Computed values

## YbB12 (space group Fm-3m)
r²SCAN results
largest atomic magnetic moment: 0.31 Bohr magnetons
μ$_{0M}$: 0.00 T
spin polarization ratio at the Fermi energy (absolute value): 0.00 %
energy gain of the FM state over the most stable alternative spin configuration: -5 meV per magnetic atom

## tetragonal NiAu (space group P4/nmm)
r²SCAN results
remark: the magnetic order is undecided
largest atomic magnetic moment: 0.78 Bohr magnetons
μ$_{0M}$: 0.00 T
spin polarization ratio at the Fermi energy (absolute value): 0.00 %
energy gain of the FM state over the most stable alternative spin configuration: -2 meV per magnetic atom

## orthorhombic Y$_{4}$ZnTe$_{3}$ (space group Cmcm)
r2SCAN+rVV10 results
largest atomic magnetic moment: 0.13 Bohr magnetons
μ$_{0M}$: 0.03 T
spin polarization ratio at the Fermi energy (absolute value): 18 %
energy gain of the FM state over the most stable alternative spin configuration: 9 meV per magnetic atom

## Mn7GaN2 (space group P4/mmm)
r²SCAN results
remark: the magnetic order is undecided
largest atomic magnetic moment: 4.20 Bohr magnetons
μ$_{0M}$: 0.92 T
spin polarization ratio at the Fermi energy (absolute value): 45 %
energy gain of the FM state over the most stable alternative spin configuration: -96 meV per magnetic atom
observed: Mn3.5Ga0.5N (alloy, perovskite, Pm-3m): saturation moment per atom 0.143 μB (0 K)

## triclinic Ag$_{4}$Ir$_{3}$Re(SO$_{4}$)$_{8}$ (space group P$\bar{1}$)
r²SCAN results
remark: the magnetic order is undecided
largest atomic magnetic moment: 1.04 Bohr magnetons
μ$_{0M}$: 0.04 T
energy gain of the FM state over the most stable alternative spin configuration: 0.0 meV per magnetic atom

## In2V2O7 (space group P-1)
r2SCAN+U results
remark: the magnetic order is undecided
largest atomic magnetic moment: 0.91 Bohr magnetons
μ$_{0M}$: 0.16 T
energy gain of the FM state over the most stable alternative spin configuration: 0.2 meV per magnetic atom

## GdCu5 (space group P6/mmm)
r²SCAN results
largest atomic magnetic moment: 7.09 Bohr magnetons
μ$_{0M}$: 0.99 T
spin polarization ratio at the Fermi energy (absolute value): 18 %
energy gain of the FM state over the most stable alternative spin configuration: 6 meV per magnetic atom

## BeNi7Al16O32 (space group Cm)
r2SCAN+U results
largest atomic magnetic moment: 1.68 Bohr magnetons
μ$_{0M}$: 0.04 T
energy gain of the FM state over the most stable alternative spin configuration: -2 meV per magnetic atom